- clean Co(0001) surface, surface Co atom (bonded to 9 Co, and to Cl of the adsorbate; level with the adsorbate-free surface's top heavy atom; one of 3 alike) beside the adsorbed product of the step SiCl4 → SiCl3* + Cl*, coverage 1.19 per nm²: RPBE ΔSCF on r2SCAN+rVV10 geometries (remark: its lab check passed, but had no case like this; the product may have lower forms; about the mean of a spin-split line) Co 2p3/2 binding energy shift relative to the substrate peak -0.23 eV